Computed values

Q: What does optB88-vdW//rev-vdW-DF2 give for N₂(ads) → 2 N(ads) on Rh(111) with 9.9 preadsorbed O atoms per nm² (cell cross-section 1.01 nm^2) (remark: the same calculation in rev-vdW-DF2 missed its lab check on clean surfaces' barriers; the barrier may be too high, as the path starts above the reactants' lowest state; the layer rearranges into a higher form than its reference, and a lower one may exist; the search may have missed a lower arrangement of the layer; it binds differently on the clean surface)?
A: The energy of the transition state less that on the clean surface, both relative to the gas is 2.09 eV.

Q: What does r2SCAN+rVV10 give for tricarbonyl(trimethylenemethane)ruthenium adsorbed on a full inhibitor layer of iodoethane (bound by EtI → C2H4* + I* + ½ H2; 2.5 per nm²) on clean Ru(0001) (simulation cell cross-section 1.57 nm²) (remark: not checked against measurements)?
A: The molecular adsorption energy (negative if bound) is -0.68 eV.

Task: estimate the r2SCAN ΔSCF on HSE06 geometries result for an O atom (bonded to 4 Hf at 2.07 to 2.30 Å; 2.1 Å from the defect's centre; 5.2 Å into the monoclinic HfO2 from the interface) at interstitial H (charge -1; 4.5 Å into the monoclinic HfO2 from the interface) in a stack of layer of (001)-oriented m-HfO₂ with an amorphous SiO₂ underlayer (remark: atoms' shifts narrowly missed their lab check; one small model of the interface).
Answer: core-level O 1s binding-energy shift (relative to the mean line inside the monoclinic HfO2 without the defect) -0.29 eV

Q: What does ωB97X-D3(BJ) give for the gas-phase reaction HfCl4 + Si(OOH)(OSiH3)3 → Hf(OOSi(OSiH3)3)Cl3 + HCl (second reactant: a molecular model of a hydroperoxide; surface modeled: silica) (remark: the new group bends back onto the metal, which a surface may not allow)?
A: The Hf-O distance (new bond in the first product) is 2.04 Å, the Hf-O Mayer bond order (new bond in the first product) is 0.79 and the Hirshfeld charge on the Hf in the first product is 0.63 e.

Task: estimate the B2GP-PLYP-D3(BJ)//ωB97X-D3(BJ) result for the gas-phase dissociative electron attachment e⁻ + InMe(OMe) → In(OMe) + CH3⁻ (remark: not checked against measurements).
Answer: thermochemical threshold energy at 0 K 0.59 eV

Q: What does ωB97M-V//ωB97X-D3(BJ) give for the gas-phase dissociation ZrCp(NMe2)2⁻ → ZrCp(NMe2) + NMe2⁻ (remark: not checked against measurements; a ground state's spin is unsure; more diffuse functions might bind the anion more; the ion is at best metastable)?
A: The dissociation energy at 0 K is 3.41 eV.

Q: What does r2SCAN molecular dynamics give for one impact of a neutral 15 eV He atom on clean W(100) (incident along the normal, on a line that passes 1.29 Å from W at the top and 1.64 Å from W at the top, slab at 0 K) (remark: one trajectory, not a mean)?
A: The greatest depth of the He (below the host's highest atom, negative above it) is 0.60 Å, the closest approach of the projectile to any W atom is 1.19 Å and the greatest recoil energy of any of the slab's W atoms is 1.17 eV.

Task: estimate the HSE06//r2SCAN+rVV10 result for the removal of one surface atom as NH3(g) on AlN(10-10), with one F on each top Al and one H on each top N, after adsorbing 2.2 HF per nm² (0.93 nm^2 surface supercell) (remark: not checked against measurements; a rebuilt layer, which a real surface needn't reach; an upper bound).
Answer: removal energy (at the easiest site found, with any ligands taken from the surface) 0.90 eV

Task: estimate the LAK on r2SCAN geometries result for a Ga atom (bonded to 5 O; 3.87 Å from the defect) at interstitial H (charge -1; as a hydroxyl; nearest metals In at 2.7 Å, In at 2.7 Å, In at 3.0 Å, In at 3.3 Å and In at 3.5 Å) in amorphous In-Ga-Zn oxide (In:Ga:Zn = 3:1:1) (remark: such values missed their lab check; a learned potential made the glass; it may ionize in a larger cell; metals trap two of the electrons, and in HSE06 such forms are almost never as stable as charge +1).
Answer: quadrupole coupling C_Q of ⁷¹Ga 6.5 MHz

Q: What does DFT-HSE06 give for a platinum interstitial defect in β-Si₃N₄ (energetically preferred configuration in each charge state) (remark: the supercell may bias an open shell's anisotropy; not checked against measurements)?
A: The transition level above the valence band top at a hydrostatic volume change of -1.5% (+1/0) is 1.846 eV, the transition level above the valence band top at a hydrostatic volume change of +1.5% (+1/0) is 1.852 eV, the transition level above the valence band top at -2% biaxial strain in the (001) plane (+1/0) is 1.738 eV, the transition level above the valence band top at +2% biaxial strain in the (001) plane (+1/0) is 1.949 eV, the transition level above the valence band top at -1% strain under uniaxial stress along [100] in the most favourable orientation (+1/0) is 1.914 eV and the transition level above the valence band top at +1% strain under uniaxial stress along [100] in the most favourable orientation (+1/0) is 1.934 eV.

Q: What does DD-PBE0 on HSE06 geometries give for a copper interstitial defect in m-HfO₂ (charge +2, spin 1/2, about Ci symmetry, nucleus: Cu with 4 O at 1.90 to 1.91 Å and 2 Hf at 2.55 Å, part of the defect and with the most spin) (remark: transition-metal guests' couplings missed their lab check; much of the isotropic part may be the PAW potential's error; the orbital term is left out, and may be large)?
A: The isotropic ⁶³Cu hyperfine coupling a is -363 MHz.

Q: What does DFT-PBEsol give for V_N-mediated F_N diffusion in wurtzite GaN (path: the lowest for long-range travel within one plane, charge +3) (remark: the pair may not be bound; not checked against measurements)?
A: The migration barrier is 3.13 eV.

Q: What does HSE06 on r2SCAN geometries give for a Ga atom (bonded to 4 O at 1.83 to 1.86 Å) (the higher in coupling of 2 such) in a-InGaZnO₄ (no defects, quench #1) (remark: such values missed their lab check; a learned potential made the glass)?
A: The quadrupole coupling C_Q of ⁷¹Ga is 8.6 MHz.

Q: What does ωB97M-V//ωB97X-D3(BJ) give for Cl atom loss from gaseous Hf(CF₃)Cl₃ to form Hf(CF₃)Cl₂ (remark: not checked against measurements)?
A: The bond dissociation energy at 0 K is 5.41 eV.

Q: What does scalar-relativistic r2SCAN give for an isolated system of one neutral fluorine atom and one neutral rhenium atom (lowest-lying state found, central collision (b = 0), energy in the centre-of-mass frame) (remark: not checked against measurements)?
A: The distance of closest approach (at 300 eV) is 0.696 Å, the distance of closest approach (at 1000 eV) is 0.4975 Å and the distance of closest approach (at 3000 eV) is 0.3397 Å.

Q: What does ωB97M-V//ωB97X-D3(BJ) give for the gas-phase dissociative ionization e⁻ + GeCl2(PMe3) → GeCl2⁺ + PMe3 + 2 e⁻ (remark: not checked against measurements)?
A: The thermochemical threshold energy at 0 K is 11.20 eV.

Task: estimate the DFT-r2SCAN result for a Ga atom (bonded to 5 O; to 6 O without the defect; 3.82 Å from the defect) at an O vacancy (charge +2; the missing O was bonded to 1 In and 2 Ga; nearest metals In at 1.9 Å, Ga at 2.0 Å, Ga at 2.1 Å, In at 3.3 Å and In at 3.4 Å) in amorphous In-Ga mixed oxide with a molar In-to-Ga ratio of 1:2 (remark: such values missed their lab check; a learned potential made the glass; includes a lasting rearrangement of the glass).
Answer: quadrupole coupling C_Q of ⁷¹Ga -20.6 MHz and field-gradient asymmetry η 0.87

Task: estimate the transition-state theory on r2SCAN+rVV10 result for the reaction Ru(dmbd)(CO)3 → Ru(dmbd)(CO)2* + CO* (dissociative adsorption; dmbd = 2,3-dimethylbutadiene) on clean Al(111) (periodic surface cell, 1.10 nm²) (remark: this method missed its lab check on barriers; a higher saddle may lie on the way).
Answer: log10 of the rate constant of crossing the barrier in s⁻¹ (from the adsorbed state, 100 °C) 6.2, log10 of the rate constant of crossing the barrier in s⁻¹ (from the adsorbed state, 200 °C) 7.7, log10 of the rate constant of crossing the barrier in s⁻¹ (from the adsorbed state, 300 °C) 8.6 and log10 of the rate constant of crossing the barrier in s⁻¹ (from the adsorbed state, 400 °C) 9.3

Task: estimate the DFT-r2SCAN result for InP (F-43m) with Mg replacing 1.56% of the In atoms (3.1×10²⁰ cm⁻³) (neutral dopant superlattice, r2SCAN+rVV10 cell parameters of the undoped host) (remark: not checked against measurements).
Answer: mean linear lattice strain if the cell were freed -0.038 %, linear lattice strain per dopant density -1.23 Å³ and calculated change in the band gap from the dopants' lattice strain alone 0.007 eV

Q: What does transition-state theory on HSE06-D3(BJ)//r2SCAN+rVV10 give for the reaction CH3* → CH2* + H* (decomposition of an adsorbed fragment; the group's H moves to a surface C atom that is bonded to its site) at the two atoms of one dimer (C-CH3 and bare C) on otherwise H-covered diamond(001)-2×1 (1.01 nm² cell) (remark: r2SCAN+rVV10 missed its lab check on barriers)?
A: The log10 of the rate constant of crossing the barrier in s⁻¹ (700 °C) is 5.0, the log10 of the rate constant of crossing the barrier in s⁻¹ (900 °C) is 6.3 and the log10 of the rate constant of crossing the barrier in s⁻¹ (1100 °C) is 7.3.

Q: What does r2SCAN+rVV10 give for a free-standing (101) film of 12 cation layers cut from monoclinic (P21/c) Hf0.5Zr0.5O2 (Hf and Zr in alternate planes, bare) (remark: not checked against measurements)?
A: The surface stress along the cell's 5.21 Å edge (positive if tensile) is 1.24 N/m, the surface stress perpendicular to the cell's 5.21 Å edge (positive if tensile) is -0.83 N/m and the magnitude of the shear surface stress along the cell's 5.21 Å edge is 0.01 N/m.

Task: estimate the CCSD(T)//ωB97X-D3(BJ) result for the gas-phase dissociative electron attachment e⁻ + YH(vinyl)2 → Y(vinyl)2 + H⁻ (remark: not checked against measurements).
Answer: thermochemical threshold energy at 0 K 2.39 eV

Task: estimate the r2SCAN+rVV10//rev-vdW-DF2 result for the surface reaction CH₂CCH₂_ads → CH₂C_ads + CH₂_ads on tetragonal WSi₂(112), Si termination (remark: not checked against measurements; the surface itself rearranges).
Answer: reaction energy (each species adsorbed separately) -0.21 eV

Q: What does ωB97M-V/SMD//B3LYP-D4 give for the HF-promoted aqueous-phase hydrolysis of the Si-O linkage in the Si(OSiH₃)₂F-OSiH₃ cluster representing SiO₂ (associative attack at 1 molar etchant, with 3 more water molecules included explicitly) (remark: this method missed its lab check; the change with temperature is unreliable)?
A: The Gibbs energy barrier at 80 °C (largest rise from the reactants or any minimum reached first) is 82.2 kJ/mol and the log10 of the Eyring rate per bond in s⁻¹ (80 °C, 1 mol/L of etchant) is 0.7.

Task: estimate the r2SCAN ΔSCF on r2SCAN+rVV10 geometries result for a C atom (bonded to 3 H and N; one of 10 alike) of gaseous pentakis(dimethylamido)tantalum (Ta(NMe2)5) (molecule in vacuo) (remark: its lab check passed, but lacked some of these elements).
Answer: core-level C 1s binding energy (from the vacuum level, calibrated to one measured line) 290.64 eV, core-level C 1s binding-energy shift (relative to C bonded to 4 H in gaseous CH4) -0.20 eV, initial-state part of the C 1s shift (relative to C bonded to 4 H in gaseous CH4) 0.83 eV and final-state (screening) part of the C 1s shift (relative to C bonded to 4 H in gaseous CH4) -1.03 eV

Q: What does RPBE ΔSCF on r2SCAN+rVV10 geometries give for a C atom (in C2H6N; bonded to 3 H and N; C-N 1.46 Å) of reacted Ta(NMe2)5 (split into C8H24N4Ta (on Mo and O) and C2H6N (on Mo)) on Mo(110), with half a layer of O in threefold hollows (2×1) (coverage 0.89 per nm²) (remark: not checked against measurements; other products may be lower)?
A: The core-level C 1s binding-energy shift (relative to C bonded to 3 H and N in gaseous Ta(NMe2)5, after adding the adsorbate-free surface's work function) is -0.35 eV.

Q: What does ωB97M-V//ωB97X-D3(BJ) give for the gas-phase ion-pair formation e⁻ + InMe(NCO) → InMe⁺ + NCO⁻ + e⁻ (remark: not checked against measurements)?
A: The thermochemical threshold energy at 0 K is 6.50 eV.

Task: estimate the rev-vdW-DF2 result for loss of one I atom from adsorbed SiI₂N(CH₃)₂ to the surface, forming SiIN(CH₃)₂* and I*, on Si-terminated TiSi₂ (C54) (111) (remark: this method missed its lab check).
Answer: activation barrier from the adsorbed reactant 0.28 eV

Q: What does DFT-HSE06 give for a sodium interstitial defect in zinc-blende GaP (space group F-43m, cubic) (at the lowest point of the migration energy curve) (remark: a rival form or path lies close; not checked against measurements)?
A: The relaxation volume (charge +1, Fermi level at the valence band top) is 15.2 Å³ and the relaxation volume (charge +1, Fermi level at the conduction band bottom) is 12.0 Å³.

Task: estimate the r2SCAN+rVV10 result for the reaction SiH4(g) + H* → SiH3* + H2(g) (exchange with a surface group; the molecule's Si atom gives one of its own H atoms to the leaving group, and takes the surface's) at a surface Si atom on H-covered Si(001)-2×1, with one C atom just under the site (2.36 nm² cell).
Answer: length of the new Si-Si bond in the product 2.35 Å and length of the new Si-H bond in the product 1.49 Å

Q: What does r2SCAN ΔSCF give for a defect pair of the zinc vacancy and a tin-for-zinc substitution in wurtzite ZnO (charge 0, atom: O with 3 Zn at 1.88 to 1.89 Å, 2.1 Å from the defect) (remark: such values missed their lab check)?
A: The core-level O 1s binding-energy shift (relative to the perfect crystal) is -1.22 eV, the initial-state part of the O 1s shift (relative to the perfect crystal) is -1.24 eV and the final-state (screening) part of the O 1s shift (relative to the perfect crystal) is 0.02 eV.

Q: What does r2SCAN+rVV10 give for F/Cu(111) with 27.3 F atoms nm⁻² adsorbed on the originally clean surface (0.66 nm^2 surface supercell) (remark: a rebuilt layer, which a real surface needn't reach)?
A: The mean Bader charge before the modification (lifted surface Cu bonded to 5 F of the added atoms) is -0.03 e, the mean Bader charge after the modification (lifted surface Cu bonded to 5 F of the added atoms) is 1.31 e, the mean length of the intact back bonds to Cu before the modification (lifted surface Cu bonded to 5 F of the added atoms) is 2.518 Å and the mean length of the intact back bonds to Cu after the modification (lifted surface Cu bonded to 5 F of the added atoms) is 3.090 Å.